crystal, symmetry, case, method, result
wurtzite AlN, P63mc, Be on Al's site next to C on N's site, DFT-r2SCAN, metastable (2+/3+) CTL above the VBM 0.43 eV; metastable (+/2+) CTL above the VBM 0.69 eV; metastable (0/+) CTL above the VBM 0.08 eV
tetragonal Ga2SiSe, "I-42d, tetragonal", "(101) facet, terminated by half a plane of Ga over Se", DFT-r2SCAN, perpendicular relaxation of the outermost gallium atoms away from the slab's central plane -0.74 Å